{"compound": "ZrSi2N4", "space_group": "Cc", "method": "HSE06@PBE", "calculated smallest direct gap [eV]": 3.255}
{"compound": "Al6SbAs5", "space_group": "P3m1", "method": "PBE", "hole mass (harmonic mean over directions) [m_e]": 0.286}
{"compound": "ordered In0.5Ga0.5Te", "system": "two-dimensional structure", "method": "PBEsol", "remark": "doubtful", "ionization potential [eV]": 5.38}
{"compound": "ordered Si2.5Ge0.5N4", "space_group": "Pm", "method": "r2SCAN", "volume [Å³/atom]": 10.7}
{"compound": "MoVS4", "system": "two-dimensional structure, uniaxially strained in-plane by -0.8%, normal to a shortest lattice vector", "method": "PW91", "work function [eV]": 5.90}
{"compound": "Sr2InVO5", "space_group": "Ima2", "method": "PBE+U", "volume [Å³/atom]": 15.5}
{"compound": "PtBrCl", "space_group": "Cc", "system": "+1.5% biaxial strain in the (010) plane, other dimensions held", "method": "LDA", "hole mass (harmonic mean over directions) [m_e]": 1.282}
{"compound": "SbOBr3", "space_group": "C2/m", "method": "r²SCAN+D3(BJ)", "remark": "without LO-TO splitting", "highest zone-center phonon [cm-1]": 766}